First-principles data

formula & case & functional & remark & result \\
\hline
AlH(CH3)2Cl* + RuCl3* -> Ru(CH3)Cl3* + AlH(CH3)Cl* on Al/Ru-terminated RuAl (110) & - & harmonic transition-state theory on RPBE//rev-vdW-DF2 & only an estimate, as no saddle converged & base-10 logarithm of the per-site forward rate constant in s⁻¹ at 200 °C and unit coverages 8.4; base-10 logarithm of the per-site forward rate constant in s⁻¹ at 300 °C and unit coverages 9.2; base-10 logarithm of the per-site forward rate constant in s⁻¹ at 400 °C and unit coverages 9.8; log10 of the reverse rate constant in s⁻¹ at 300 °C, per site at unit coverages -2.5 \\
loss of one H atom from adsorbed HCOOH to the Ir(211) surface, leaving COOH* and H*, at a CH2CHCH2 precoverage of 1.8 per nm² & 1.09 nm² cell & harmonic transition-state theory on optB88-vdW//rev-vdW-DF2 & the same calculation in rev-vdW-DF2 missed its lab check on clean surfaces' barriers & log10(k_f/s⁻¹) at 200 °C 11.2; log10(k_f/s⁻¹) at 300 °C 11.5; log10(k_f/s⁻¹) at 400 °C 11.7; log10 of the reverse rate constant in s⁻¹ at 300 °C, per site at unit coverages 2.7 \\